Within CCSD(T)//ωB97X-D3(BJ), gas-phase ligand exchange between PtCl₂(CO)₂ and GeH₄ to form PtHCl(CO)₂ and GeH₃Cl (remark: not checked against measurements; its basis overbinds saddles with such heavy atoms, so the barrier is probably too low) is found to have a singlet TS enthalpy at 298 K with respect to the isolated reactants (step 1 of 2) of 96.6 kJ/mol.

Within RPBE ΔSCF on r²SCAN+rVV10 geometries, a Co atom (bonded to 4 C and Co, and to Si of the surface) of intact adsorbed Co2(CO)8 on bare CoSi2(111), ending in a Si-Co-Si trilayer (coverage 0.91 per nm²) (remark: not checked against measurements; at best metastable, as a reacted form is lower; less sure for a transition metal in a compound) is found to have a Co 2p3/2 CLS (reference: Co bonded to 5 C and Co in Co₂(CO)₈ gas, adsorbate-free surface WF added) of -1.72 eV.

Argon at an interstitial site in cubic C (carbon) [Fd3̄m, #227] (electrically neutral, 1x10^20 defects/cc) was studied in HSE06 (partly with r²SCAN force constants) + T-matrix and Boltzmann transport (remark: the same calculation in r2SCAN missed its lab check; from a small supercell, whose images affect the defect strongly), where its relative decrease in lattice thermal conductivity κL at 300 K equals 74 % and its 300 K thermal resistivity rise due to defects equals 1.1 m K/kW.

Within ωB97X-D3(BJ), gas-phase ligand exchange between WH₃F₃ and AlH₃ to form WH₄F₂ and AlH₂F is found to have a length of the first reactant's tungsten–fluorine bond undergoing reaction of 1.82 Å, a Mayer bond order of the reacting W-F bond in the first reactant of 1.13, a W partial charge in the first reactant (Hirshfeld scheme) of 0.69 e, a r(Al-H) for the reacting bond of reactant 2 of 1.59 Å, a Mayer bond order in reactant 2 of the Al–H bond involved in the reaction of 0.95 and a net atomic charge of Al in the second reactant from Hirshfeld analysis of 0.49 e.